Simulation summary

Calculations on monoclinic Ni$_{8}$B$_{2}$As (space group C2/m) with r2SCAN yield an unscreened plasma energy of the conduction electrons of 3.71 eV, a smallest principal value of unscreened ħω_p of 2.91 eV, a lowest plasmon excitation energy of 18.64 eV, a −ε$_{1}$/ε$_{2}$ at 633 nm of 0.32, a solar absorptance α$_{s}$ (opaque) of 37 % and a visible transmittance T$_{vis}$ at a film thickness of 10 nm of 24 %.

With r2SCAN, we obtain for CaYCu2Si2 (space group P-3m1) an unscreened plasma energy of the conduction electrons of 3.83 eV, a smallest principal value of unscreened ħω_p of 0.66 eV, a lowest plasmon excitation energy of 2.96 eV, a transparency window width above the plasmon energy of 0.00 eV, a −ε$_{1}$/ε$_{2}$ at 633 nm of 0.72 and a solar absorptance α$_{s}$ (opaque) of 41 %.

Calculations on rhombohedral Sc₂MgHfRh₄ (space group R3̄m, #166) with r2SCAN yield an unscreened plasma energy of the conduction electrons of 3.85 eV, a smallest principal value of unscreened ħω_p of 3.70 eV, a lowest plasmon excitation energy of 12.34 eV, a −ε$_{1}$/ε$_{2}$ at 633 nm of 0.42, a solar absorptance α$_{s}$ (opaque) of 42 % and a visible transmittance T$_{vis}$ at a film thickness of 10 nm of 42 %.

With r2SCAN, we obtain for MoNi4Pt3 (space group I4/mmm) an unscreened plasma energy of the conduction electrons of 4.16 eV, a smallest principal value of unscreened ħω_p of 3.50 eV, a lowest plasmon excitation energy of 22.81 eV, a −ε$_{1}$/ε$_{2}$ at 633 nm of 0.45, a solar absorptance α$_{s}$ (opaque) of 28 % and a visible transmittance T$_{vis}$ at a film thickness of 10 nm of 12 %.

With r2SCAN+rVV10, we obtain for rhombohedral La$_{8}$As$_{3}$SeS$_{4}$ (space group R$\bar{3}$m) an unscreened plasma energy of the conduction electrons of 3.80 eV, a smallest principal value of unscreened ħω_p of 3.67 eV, a lowest plasmon excitation energy of 1.66 eV, a transparency window width above the plasmon energy of 0.17 eV, a solar absorptance α$_{s}$ (opaque) of 53 % and a visible transmittance T$_{vis}$ at a film thickness of 10 nm of 72 %.

With r2SCAN, we obtain for B2 TaRu (space group Pm$\bar{3}$m) an unscreened plasma energy of the conduction electrons of 6.40 eV, a lowest plasmon excitation energy of 16.33 eV, a solar absorptance α$_{s}$ (opaque) of 42 %, a visible transmittance T$_{vis}$ at a film thickness of 10 nm of 25 % and an avg. Im ε$_{inter}$ for λ from 800 to 2500 nm of 25.

Calculations on Pd4Ag3Au (space group I4/mmm) with r2SCAN yield an unscreened plasma energy of the conduction electrons of 6.28 eV, a −ε$_{1}$/ε$_{2}$ at 633 nm of 0.45, a solar absorptance α$_{s}$ (opaque) of 35 %, a visible transmittance T$_{vis}$ at a film thickness of 10 nm of 32 %, a spectral extent of optical hyperbolicity of 0.00 eV and an avg. Im ε$_{inter}$ for λ from 800 to 2500 nm of 21.

With r2SCAN, we obtain for monoclinic Ag$_{4}$Te$_{2}$S (space group C2/m) an unscreened plasma energy of the conduction electrons of 1.88 eV, a smallest principal value of unscreened ħω_p of 1.14 eV, a lowest plasmon excitation energy of 12.06 eV, a solar absorptance α$_{s}$ (opaque) of 63 %, a visible transmittance T$_{vis}$ at a film thickness of 10 nm of 42 % and a spectral extent of optical hyperbolicity of 0.00 eV.

With r2SCAN, we obtain for hexagonal LaPd$_{4}$In$_{6}$ (space group P$\bar{6}$m2) an unscreened plasma energy of the conduction electrons of 4.76 eV, a smallest principal value of unscreened ħω_p of 4.10 eV, a lowest plasmon excitation energy of 11.22 eV, a −ε$_{1}$/ε$_{2}$ at 633 nm of 0.63, a solar absorptance α$_{s}$ (opaque) of 33 % and a visible transmittance T$_{vis}$ at a film thickness of 10 nm of 29 %.

Calculations on tetragonal Fe$_{5}$Co$_{3}$ (space group P4/mmm) with r2SCAN yield an unscreened plasma energy of the conduction electrons of 6.27 eV, a smallest principal value of unscreened ħω_p of 6.21 eV, a lowest plasmon excitation energy of 6.97 eV, a −ε$_{1}$/ε$_{2}$ at 633 nm of 0.01, a solar absorptance α$_{s}$ (opaque) of 38 % and a visible transmittance T$_{vis}$ at a film thickness of 10 nm of 23 %.

Calculations on V$_{2}$CP MAX phase with r2SCAN yield an unscreened plasma energy of the conduction electrons of 4.19 eV, a smallest principal value of unscreened ħω_p of 3.84 eV, a lowest plasmon excitation energy of 20.24 eV, a solar absorptance α$_{s}$ (opaque) of 44 %, a visible transmittance T$_{vis}$ at a film thickness of 10 nm of 24 % and a spectral extent of optical hyperbolicity of 0.00 eV.

With r2SCAN, we obtain for hexagonal Zr$_{6}$CuBi$_{2}$ (space group P$\bar{6}$2m) an unscreened plasma energy of the conduction electrons of 2.76 eV, a smallest principal value of unscreened ħω_p of 1.69 eV, a lowest plasmon excitation energy of 16.49 eV, a solar absorptance α$_{s}$ (opaque) of 48 %, a visible transmittance T$_{vis}$ at a film thickness of 10 nm of 24 % and a spectral extent of optical hyperbolicity of 0.00 eV.

With r2SCAN, we obtain for tetragonal YMg$_{3}$Cu (space group I4mm) an unscreened plasma energy of the conduction electrons of 5.40 eV, a smallest principal value of unscreened ħω_p of 4.06 eV, a lowest plasmon excitation energy of 11.35 eV, a −ε$_{1}$/ε$_{2}$ at 633 nm of 0.40, a solar absorptance α$_{s}$ (opaque) of 31 % and a visible transmittance T$_{vis}$ at a film thickness of 10 nm of 28 %.

With r2SCAN, we obtain for Mg3Rh4Sn4 (space group Immm) an unscreened plasma energy of the conduction electrons of 3.60 eV, a smallest principal value of unscreened ħω_p of 3.21 eV, a lowest plasmon excitation energy of 15.68 eV, a −ε$_{1}$/ε$_{2}$ at 633 nm of 0.05, a solar absorptance α$_{s}$ (opaque) of 42 % and a visible transmittance T$_{vis}$ at a film thickness of 10 nm of 28 %.

Calculations on Au4In2SnSb (space group Fmmm) with r2SCAN yield an unscreened plasma energy of the conduction electrons of 8.20 eV, a smallest principal value of unscreened ħω_p of 7.99 eV, a lowest plasmon excitation energy of 9.94 eV, a −ε$_{1}$/ε$_{2}$ at 633 nm of 1.0, a solar absorptance α$_{s}$ (opaque) of 16 % and a visible transmittance T$_{vis}$ at a film thickness of 10 nm of 15 %.

Calculations on orthorhombic CaZnSn (space group Pnma) with r2SCAN yield an unscreened plasma energy of the conduction electrons of 2.46 eV, a smallest principal value of unscreened ħω_p of 2.04 eV, a lowest plasmon excitation energy of 12.92 eV, a solar absorptance α$_{s}$ (opaque) of 47 %, a visible transmittance T$_{vis}$ at a film thickness of 10 nm of 14 % and a spectral extent of optical hyperbolicity of 0.09 eV.